DFT results

r2SCAN run on BaSrMg₂Si₂ (#99), neutral Ba vacancy, 24 atoms per supercell finished: density of states within about 0.4 eV of the Fermi level = 0.381 states/eV per atom
PBEsol run on Mn3Co8Si5 (Pm-3m), Fe substituting for Mn, 1 in 6 finished: net spin moment of the cell = 34.91 μB, largest spin moment on one atom = 3.082 μB
PBEsol run on PdNiSn, (010) film, about 9 Å thick (on the ordered crystal's own axes), with Au for the outermost Pd finished: work function = 4.67 eV
optB86b-vdW run on Sn2Te5 (C2/m) (remark: doubtful: it includes the strain energy of another functional's geometry) finished: energy of formation = -0.08 eV per atom
rVV10 run on Sn₅S₆Se₄ (#12) (remark: without LO-TO splitting) finished: top optical phonon = 291 cm⁻¹
HSE06 run on L12 Fe₃Ga, (311) face, d_slab = 5.4 Å (remark: doubtful: it includes the strain energy of another functional's geometry) finished: surface energy = 1.90 J/m²
HSE06 run on θ-Al₂Cu, substitutional Li impurity at the Al site, 3.12% Li-doped finished: density of states within about 0.4 eV of the Fermi level = 0.281 states/eV per atom
LDA run on CoFe (Cmme) finished: density of states within about 0.2 eV of the Fermi level = 1.294 states/eV per atom, mean Fermi velocity = 2.514 10⁵ m/s, spin polarisation near the Fermi level = -50.66 %, largest spin moment on one atom = 2.320 μB [expt.: CoFe (CuZn type, Pm-3m): ordered moment 3 μB (for Fe, ordered state)]
HSE06 run on chalcopyrite MgGeAs₂ finished: calculated widest gap near the Fermi level = 1.522 eV, calculated gap between filled and empty levels = 1.522 eV
r2SCAN+rVV10 run on Zr3TeSe5 (Cm) finished: volume = 26.8 Å³ per atom
rVV10 run on MgGe₂I₆ (#12) finished: calculated smallest direct gap = 2.317 eV
GAM run on CdSnWO₆ (#102) finished: hole mass (harmonic mean over directions) = 2.174 m_e
PBEsol run on BaPdIn (C2/m), (010) surface, 7.1 Å film finished: work function = 3.00 eV
r2SCAN run on GeCu2O4 (C2/c), Zn substituting for Ge, 1 in 4 finished: net spin moment of the cell = 0.001 μB, largest spin moment on one atom = 0.535 μB
PBEsol run on Co₆Hf₂ZrSi₆ (#69), substitutional Ga impurity at the Si site (site 2 of 2), substituted fraction x = 1/18 finished: substitution energy = 1.27 eV
HISS run on Zr2O (P-31m), neutral O interstitial, 27-atom cell finished: density of states within about 0.4 eV of the Fermi level = 0.244 states/eV per atom